{"compound": "hydroxylated low-cristobalite SiO₂(101) with 4.9 non-geminal silanols per nm²", "system": "etch step H(g) → H (on its neighbour O), with none of the surface's bonds parted, though O-Si is stretched to 2.3 Å (the first reaction of H• near the Si-O back bond of (*O)2(*S)SiF; S in place of one of the site's O neighbours), periodic surface cell, 1.63 nm² in area", "method": "rev-vdW-DF2//r2SCAN+rVV10", "remark": "r2SCAN+rVV10 missed its lab check on barriers; another bond may react more easily; semilocal DFT tends to lower or remove radicals' barriers", "activation barrier relative to the adsorbed state [eV]": 1.20, "energy of the transition state relative to the isolated reactants [eV]": 1.12, "reverse activation barrier, E_a,rev [eV]": 0.60, "E_a,overall (largest rise from any state to a later one) [eV]": 1.20}
{"compound": "hydroxylated monoclinic HfO₂(-111) with 2.3 terminal and 2.3 bridging OH/nm²", "system": "reaction Co(CO)3(NO) → Co(CO)2(NO)* + CO (neutral ligand's displacement), slab model with a 1.31 nm² lateral cell", "method": "HSE06-D3(BJ)//r2SCAN+rVV10", "remark": "not checked against measurements; a higher saddle may lie on the way; a more strongly bound state lies off this path; its electronic state is in doubt", "activation barrier relative to the adsorbed state [eV]": 0.78, "energetic span of the reaction path, desorption included (largest rise from any state to a later one) [eV]": 0.84}
{"compound": "NH₂/NH-terminated β-Si₃N₄(0001) (6.0 and 6.0 nm⁻², respectively)", "system": "reaction N-Zr(NMe2)3* + NH3 + NH3 → N-Zr(NH2)(NMe2)2* + HNMe2 + NH3 (co-reactant's ligand exchange; following N-H* + Zr(NMe2)4 → N-Zr(NMe2)3* + HNMe2; the grafted Zr is bonded to one NH and one NH2 of the surface), simulation box cross-sectional area: 1.50 nm2", "method": "HSE06-D3(BJ)//r2SCAN+rVV10 with a ωB97M-V cluster correction", "remark": "r2SCAN+rVV10 missed its lab check on barriers", "energy barrier relative to the adsorbed reactants [eV]": 1.16, "ΔE‡ relative to separated reactants [eV]": 0.22, "activation barrier for the reverse reaction, starting from the adsorbed products [eV]": 0.91, "overall barrier for reaction and desorption, taken as the largest uphill energy difference from any earlier to any later state [eV]": 1.16}
{"compound": "Si(110):H (1 H per top Si)", "system": "etch step (*Si)(*SiH)2Si(CH3) + HCl(g) → (*Si)(*SiH)SiCl(CH3) + *SiH2 (HCl breaking the Si-Si chain bond), simulation box with 1.25 nm² in-plane area", "method": "r2SCAN+rVV10", "remark": "this method missed its lab check on barriers", "activation barrier relative to the adsorbed reactants [eV]": 1.79, "E(TS) − E(separated reactants) [eV]": 1.63, "reverse activation barrier [eV]": 0.40, "overall activation barrier ΔE‡ (largest uphill difference between any state and a subsequent one) [eV]": 1.79}
{"compound": "Si₀.₅Ge₀.₅(100)(2×1) with one H per dimer atom", "system": "etch step (*Ge)SiF3 + HF(g) + H2O(g) → *GeH + H2O(g) + SiF4(g) (HF breaking the last Si-Ge back bond, with H2O as the proton's relay; once the site has reacted with 2 HF), 1.22 nm² cell, Si site starting with 1.58, 1.59 and 1.59 Å bonds to F and one 2.37 Å bond to Ge", "method": "HSE06-D3(BJ)//r2SCAN+rVV10", "remark": "r2SCAN+rVV10 missed its lab check on barriers; a lower path may exist; one random arrangement of the alloy", "activation barrier relative to the adsorbed state [eV]": 1.20, "energy of the transition state relative to the isolated reactants [eV]": 0.44, "reverse activation barrier relative to the adsorbed products [eV]": 2.09}
{"compound": "GaN(10-10), with one NH2 on each top Ga and one H on each top N", "system": "reaction N-GaMe2* + N → N-GaMe(CH2)* + NH (hydrogen abstraction by a radical; following N-H* + GaMe3 → N-GaMe2* + CH4; the grafted Ga is bonded to one N and one NH2 of the surface), 0.99 nm² cell", "method": "r2SCAN+rVV10", "remark": "not checked against measurements", "energy barrier relative to the adsorbed reactants [eV]": 0.71, "ΔE‡ relative to separated reactants [eV]": 0.63, "activation barrier for the reverse reaction, starting from the adsorbed products [eV]": 0.12, "overall barrier for reaction and desorption, taken as the largest uphill energy difference from any earlier to any later state [eV]": 0.83}
{"compound": "clean InAs(001)-(2×4)β2", "system": "reaction PH3(g) → PH2* + H* (dissociative adsorption) at the two atoms of one dimer (bare As and bare As), top dimer, 2.96 nm² surface cell", "method": "HSE06-D3(BJ)//r2SCAN+rVV10", "remark": "r2SCAN+rVV10 missed its lab check on barriers", "activation barrier relative to the adsorbed state [eV]": 1.55, "apparent activation energy (TS relative to the separated reactants) [eV]": 0.78, "reverse barrier height with respect to an intermediate [eV]": 1.51}
{"compound": "clean GaAs (110)", "system": "reaction Sb(CH3)3(g) → Sb(CH3)2* + CH3* (dissociative adsorption; Sb(CH3)2 goes to the As atom and CH3 to the Ga atom) at two top atoms that face each other across a trough (bare Ga and bare As), slab model with a 1.35 nm² lateral cell", "method": "r2SCAN+rVV10", "remark": "this method missed its lab check on barriers; a higher saddle may lie on the way", "activation barrier relative to the adsorbed state [eV]": 1.48, "apparent activation energy (TS relative to the separated reactants) [eV]": 0.34, "barrier for the reverse reaction [eV]": 1.08}
{"compound": "Ge(100)-(2×1):H, one H per surface dimer atom", "system": "reaction Ge-H* + Zr(NMe2)4 → Ge-Zr(NMe2)3* + HNMe2 (ligand exchange on a hydrogen-ended surface), slab model with a 1.28 nm² lateral cell", "method": "RPBE//r2SCAN+rVV10", "remark": "not checked against measurements", "activation barrier relative to the adsorbed state [eV]": 0.08, "apparent activation energy (TS relative to the separated reactants) [eV]": 0.77, "E_rev‡, largest minimum-to-saddle rise [eV]": 0.30, "energetic span of the reaction path, desorption included (largest rise from any state to a later one) [eV]": 0.77}
{"compound": "AlN(10-10), with one OH on each top Al and one H on each top N", "system": "etch step *Al + *OH + HF(g) + H2O(g) → *Al-F + H2O(g) + H2O(g) (HF turning OH into H2O, with H2O as the proton's relay), 0.93 nm² cell", "method": "RPBE//r2SCAN+rVV10", "remark": "not checked against measurements; the surface is metastable, as it has a lower form", "activation barrier relative to the adsorbed reactants [eV]": 0.58, "E(TS) − E(separated reactants) [eV]": 0.07, "E_a,rev (from adsorbed products) [eV]": 0.52, "overall reaction barrier, taken as the greatest climb from any state to a later one on the energy profile including desorption [eV]": 0.58}
{"compound": "clean GaSb (110)", "system": "reaction Bi(CH3)3(g) → Bi(CH3)2* + CH3* (dissociative adsorption; Bi(CH3)2 goes to the Sb atom and CH3 to the Ga atom) at two bonded surface atoms (bare Ga and bare Sb), slab model with a 1.58 nm² lateral cell", "method": "rev-vdW-DF2//r2SCAN+rVV10", "remark": "r2SCAN+rVV10 missed its lab check on barriers; a higher saddle may lie on the way", "activation barrier relative to the adsorbed state [eV]": 1.25, "apparent activation energy (TS relative to the separated reactants) [eV]": 0.57, "barrier for the reverse reaction [eV]": 1.86, "E_a,overall (largest energy increase from any state to a later one) [eV]": 1.25}
{"compound": "clean InSb (110)", "system": "reaction Zn(C2H5)2(g) → ZnC2H5* + C2H5* (dissociative adsorption; ZnC2H5 goes to the Sb atom and C2H5 to the In atom) at two bonded surface atoms (bare In and bare Sb), slab model with a 1.80 nm² lateral cell", "method": "ωB97M-V//r2SCAN+rVV10", "remark": "r2SCAN+rVV10 missed its lab check on barriers", "activation barrier relative to the adsorbed state [eV]": 0.56, "apparent activation energy (TS relative to the separated reactants) [eV]": -0.42, "barrier for the reverse reaction [eV]": 0.72, "E_a,overall (largest energy increase from any state to a later one) [eV]": 0.56}
{"compound": "3C-SiC(001)-2x1, H-covered except at the site", "system": "reaction BH3(g) → BH2* + H* (dissociative adsorption) at the two atoms of one dimer (bare Si and bare Si), slab model with a 1.52 nm² lateral cell", "method": "rev-vdW-DF2//r2SCAN+rVV10", "remark": "r2SCAN+rVV10 missed its lab check on barriers", "activation barrier relative to the adsorbed state [eV]": 0.21, "apparent activation energy (TS relative to the separated reactants) [eV]": -1.49, "barrier for the reverse reaction [eV]": 1.81}
{"compound": "bare wz-ZnO(10-10)", "system": "ligand transfer O* + SOBr2 → O-SOBr* + Br*, which hands Br to a top Zn atom (originally bonded to 3 O), periodic surface cell, 1.34 nm² in area", "method": "ωB97M-V//r2SCAN+rVV10", "remark": "not checked against measurements; a higher saddle may lie on the way; a lower path may exist; other bonds change too; the saddle covers only a later part of the step", "activation energy from the initial state [eV]": 0.07, "energy of the transition state relative to the isolated reactants [eV]": -3.33}
{"compound": "amorphous InGaZnO4 with 6.9 OH per nm²", "system": "reaction O-TiCl3* + H2O → O-TiCl2(OH)* + HCl (co-reactant's ligand exchange; following O-H* + TiCl4 → O-TiCl3* + HCl; the grafted Ti is bonded to one O and one OH of the surface), 1.16 nm² cell", "method": "HSE06-D3(BJ)//r2SCAN+rVV10", "remark": "r2SCAN+rVV10 missed its lab check on barriers; one patch of a glass that a learned potential made", "forward barrier, highest climb from a minimum to a saddle point [eV]": 0.61, "E_rev‡, largest minimum-to-saddle rise [eV]": 0.22}